Calculated properties

olivine Mn2GeS4 by r2SCAN → elastic constant (C44) 27.4 GPa, elastic constant (C55) 25.7 GPa, elastic constant (C66) 27.5 GPa
C6H8MnN2O4S (Cmcm) by r2SCAN+rVV10 → nearest neighbours (N–H) 1.02 Å, nearest neighbours (H–C) 1.08 Å, nearest neighbours (C–C) 1.39 Å, nearest neighbours (O–S) 1.48 Å, nearest neighbours (Mn–O) 2.10 Å
barium tin antimonide (BaSn3Sb2) (C2/m), Mössbauer hyperfine parameters of 121Sb by r2SCAN+rVV10 → mean isomer shift against InSb -0.53 mm/s
Ag2 Mn1 Se4 Si1 (Pmn21) by r2SCAN+rVV10 → mean Bader charge (Ag) 0.34 e, mean Bader charge (Mn) 1.14 e, mean Bader charge (Si) 2.21 e, mean Bader charge (Se) -1.01 e